DFT results

SnS$_2$ (Fd$\bar{3}$m, no. 227); DFT (r2SCAN); mean electron effective mass 0.42 m_e
Fr8ZrSnTe8 (Amm2); DFT-PBEsol; hole mass (harmonic mean over directions) 1.220 m_e
CaPdSn (P21/c); DFT-PBEsol; bulk modulus 54 GPa
stannite SnCdCu$_2$Te$_4$, +2.4% biaxial strain parallel to (110); DFT (r2SCAN); volume 31.2 Å³/atom
La4Ti3O12 (R-3), +1.6% biaxial strain in the (0001) plane; DFT (r2SCAN); lattice constant a 5.654 Å; lattice constant c 25.88 Å; density 6.195 g/cm³; mean distance to the nearest neighbour 2.036 Å; shortest distance from Ti to its first shell of neighbours 1.879 Å; longest distance from Ti to its first shell of neighbours 2.123 Å; vs lab value: unstrained La4Ti3O12 (12R, R-3): a = 5.551, c = 26.178 Å
AlInB$_2$N$_4$ (I$\bar{4}$2m, no. 121); RPA@r2SCAN; formation energy -0.50 eV/atom
SnCoRhSrSi (Imm2, no. 44); DFT-PBEsol; volume 18.9 Å³/atom
BiYTl$_2$S$_4$ (P2/m, no. 10); DFT-PBEsol; bulk modulus 50 GPa
Pt$_5$Ir (C2/m, no. 12), pressurized to 4 GPa; HSE12; computed band gap 0.00 eV
Ni2In-type CaH$_2$, unrelaxed symmetry: Cmcm; r2SCAN+D3(BJ); onset of strong absorption (10 per μm) 2.948 eV; reflectance at 589 nm 16.36 %; refractive index at 589 nm 2.358; extinction coefficient at 589 nm 0.000; refractive index at 193 nm 1.354; extinction coefficient at 193 nm 1.839
InCu$_2$AgPd$_2$ (P$\bar{6}$m2, no. 187), at the lattice parameters of Ni$_2$AgCu$_2$In; DFT (r2SCAN); reflectance at 589 nm 69.28 %; refractive index at 589 nm 1.617; extinction coefficient at 589 nm 3.769; refractive index at 193 nm 1.490; extinction coefficient at 193 nm 1.492
SiSSe (Pmm2, no. 25); HSE06+D3(BJ); computed smallest direct gap 1.717 eV
ZnO, +2.25% [11$\bar{2}$0]/[1$\bar{1}$00] shear strain; hybrid DFT (HSE06); mean electron effective mass 0.24 m_e; vs lab value: unstrained ZnO (P63mc): electron mass 0.27 m_e (mean value)
PbZn$_2$Au (P4/mmm, no. 123); DFT-PBEsol; reflectance at 589 nm 85.81 %; refractive index at 589 nm 1.331; extinction coefficient at 589 nm 5.664; extinction coefficient at 193 nm 1.772
Hf$_5$C$_4$O (R$\bar{3}$m, no. 166); DFT (r2SCAN); volume 12.4 Å³/atom
HfTiRuNi (P4mm); LAK; density of states within about 0.2 eV of the Fermi level 0.794 states/eV per atom; mean Fermi velocity 3.349 10⁵ m/s